Computed values

With r2SCAN, we obtain for LuFeNi4 in P-6m2 an average volume per atom of 13.3 A^3/atom.

Calculations on Ca₃Pt₂ in R3̄ with r2SCAN yield a net magnetic moment μ of 0.00 μB/atom.

With r2SCAN+U, we obtain for RbCuFeF₇ in P2₁/c a net magnetic moment μ of 0.00 μB/atom.

With r2SCAN+rVV10, we obtain for AlRhO₂(OH)₂ in Pm a D_calc of 5.35 g/cm3, an energy above the convex hull of competing phases of 49 meV atom⁻¹ and a cohesive energy of 4.96 eV per atom.